First-principles data

We ran PBEsol on Ba₂Sc₂O₅ in P4/mmm, no. 123 (external pressure of 6 GPa) (remark: doubtful) and found that its direction-averaged hole mass mh (harmonic mean) is 1.071 m0.

We ran r2SCAN+D3(BJ) on C₆H₁₈SSi₂ in C2/c, no. 15 (external pressure of 2 GPa) (remark: doubtful) and found that its direction-averaged hole mass mh (harmonic mean) is 3.169 m0.

We ran r²SCAN on MgPb₂ZnS₄ in I4̄, no. 82 (remark: doubtful: the cell's symmetry or starting geometry may have kept it from a lower structure) and found that its direction-averaged hole mass mh (harmonic mean) is 0.757 m0.

We ran r²SCAN on C18H8N4O2 in C2/m (at 1 GPa) and found that its direction-averaged hole mass mh (harmonic mean) is 1.768 m0.